DFT results

* C₂H₈CoMoN₂O₄ (P2₁/c): r2SCAN+rVV10 calculated bandgap in the monolayer limit 1.57 eV, calculated smallest vertical gap between same-spin bands of the free-standing layer 1.57 eV
* Ta₂O₃(SeO₄)₂ (R3̄m): HSE calculated bandgap in the monolayer limit 4.47 eV
* MgPTe₃ (R3̄): HSE calculated bandgap in the monolayer limit 1.68 eV
* C₃H₄CuN₃S (P2₁/c): HSE calculated bandgap in the monolayer limit 3.03 eV